First-principles data

r²SCAN predicts that PaTiO4 [P2/c] has an electron density of states mass of 5.8 m_e, an effective density of conduction states at 300 K of 3.5e+20 per cm³, a distance to the next conduction band of its spin of 0.00 eV, a hole mass of 28 m_e, a hole density of states mass of 26 m_e and an effective density of valence states at 300 K of 3.3e+21 per cm³.

r²SCAN gives Y2CuAg [Amm2] an electrons per atom (filled shells, Y 4d) of 2.1, a band centre from the Fermi level (filled shells, Y 4d) of -1.78 eV, an electrons per atom (filled shells, Cu 3d) of 9.7, a band centre from the Fermi level (filled shells, Cu 3d) of -3.20 eV, an electrons per atom (filled shells, Ag 4d) of 9.7 and a band centre from the Fermi level (filled shells, Ag 4d) of -5.69 eV.

r²SCAN predicts that HfZr2Ni4Bi2Sb2 [I-42m] has a gap slope with pressure of -0.7 meV/GPa, a computed gap slope with log volume of 0.08 eV, a computed least direct gap slope with log volume of -0.11 eV and a hydrostatic bulk modulus of 113 GPa.

r2SCAN+rVV10 predicts that SrCaNi [P2_1/m] has a field gradient Vzz (Sr) of -4.35 ×10²¹ V/m², a field gradient's asymmetry (Sr) of 0.25, a quadrupole coupling size (Sr) of 32.1 MHz, a highest NQR line (Sr) of 5.32 MHz, a field gradient Vzz (Ca) of 2.38 ×10²¹ V/m² and a field gradient's asymmetry (Ca) of 0.89.

r²SCAN predicts that VNi4Ge [C2/m] has a mean Bader basin volume (V) of 9.2 Å³, a mean Bader basin volume (Ni) of 11.3 Å³ and a mean Bader basin volume (Ge) of 13.0 Å³.

r²SCAN gives Cr2GeN [R-3m] a net moment of 0.00 μB per atom.

r²SCAN gives Mg6Ni5Cu [Cmmm] a volume of 14.0 Å³ per atom.

r²SCAN predicts that Y3NiB7 [Cmcm] has a permittivity at 633 nm (ε1) of 6.9 and a permittivity at 633 nm (ε2) of 13.